Simulation summary

At the r2SCAN+rVV10 level, the band of the antisymmetric Mo-Cl stretch of Cl bonded to Mo (one mode per cell) at the reacting site before the step O-H* + (O)2MoCl3* → (O)3MoCl2* + HCl (earlier: MoCl5 binds at O-H and loses Cl as HCl, then the grafted group loses Cl as HCl to another O-H) on a-SiO₂ terminated by OH at an areal density of 4.1 nm⁻² (A_cell = 1.5 nm²) (remark: one small patch, and a learned potential made the glass) shows a ⟨d⟩ of the stretching bonds of 2.330 Å.